Simulation summary

- adlayer of iPr-amd on Ni/Si-terminated NiSi(010) (axes b < a < c), 1.73 nm² cell, iPr-amd: N,N'-diisopropylacetamidinate: optB88-vdW//rev-vdW-DF2 (remark: not checked against measurements; a forced packing, past saturation) mean formation energy per adsorbate (2.3 per nm², against CH4(g), NH3(g) and H2(g)) 5.52 eV
- atomic nitrogen adsorbed as a layer on Co/Si-terminated CoSi2(110), slab area 1.21 × 10⁻¹⁴ cm² per cell: rev-vdW-DF2 (remark: not checked against measurements) mean formation energy per adsorbate (0.8 per nm², against N2(g)) -0.35 eV